Calculated properties

Zr4CrZn3 (P4/mmm)
functional: r²SCAN
magnetic transition temperature from mean-field theory (MFT): 470 K
asymptotic Curie temperature: 468 K

Ag2PtO4 (C2/m)
functional: HSE
size of the largest magnetic moment inside any oxygen atomic sphere: 0.54 Bohr magnetons
size of the largest magnetic moment inside any platinum atomic sphere: 0.39 Bohr magnetons
size of the largest magnetic moment inside any silver atomic sphere: 0.19 Bohr magnetons

Mo2Rh5Ir (Amm2)
functional: r²SCAN
Vzz at the Ir nucleus: -4.35 ×10²¹ V/m²
η of the EFG at Ir: 0.66
unsigned quadrupole coupling constant (QCC) of Ir: 85.8 MHz
highest Ir NQR frequency: 45.9 MHz

Zr3Mg/a-SiO2 interface
functional: r²SCAN
remark: a learned potential made the glass
W_sep (unrelaxed): 1.597 J m⁻²

Ca4SiN4 (P2_1/c), valence-band holes
functional: HSE06 with spin–orbit coupling
S at carrier concentration 1e+21 cm⁻³ and T = 300 K: 110 μV K⁻¹

FePt4CuGa2 (P4/mmm)
functional: r²SCAN
Vzz at the Pt nucleus: -12.6 ×10²¹ V/m²
η of the EFG at Pt: 0.30

Sr4IrBi (C2/c)
functional: r²SCAN
unsigned quadrupole coupling constant (QCC) of Bi: 206 MHz
highest Bi NQR frequency: 34.3 MHz

Al2O3(100) (β-gallia type) covered by Pb(001)
functional: r2SCAN+rVV10
vertical distance across the interface: 3.25 Å